Simulation summary

formula, case, theory, remark, result
amorphous In-Zn oxide (In:Zn = 1:3), "defect-free, quenched sample 6", r2SCAN ΔSCF, such values missed their lab check; a learned potential made the glass, change in mean BE(O 1s) − mean BE(In 3d) vs. crystalline In₂O₃ -0.10 eV; change in mean BE(O 1s) − mean BE(Zn 2p) vs. crystalline ZnO -0.47 eV
amorphous In-Ga-Zn-O (In:Ga:Zn = 2:1:3), "defect-free, quenched sample 5", HSE06 ΔSCF on r2SCAN geometries, such values missed their lab check; a learned potential made the glass, change in mean BE(O 1s) − mean BE(In 3d) vs. crystalline In₂O₃ 0.10 eV; change in mean [BE(O 1s) − BE(Ga 2p)] vs. crystalline β-Ga₂O₃ -0.24 eV; change in mean BE(O 1s) − mean BE(Zn 2p) vs. crystalline ZnO -0.34 eV